DFT results

crystal; method; bulk modulus K [GPa]; lab value
wurtzite HgS; Stillinger-Weber (force field); 69; HgS (cinnabar): bulk modulus 19.4 GPa (isothermal, powder XRD)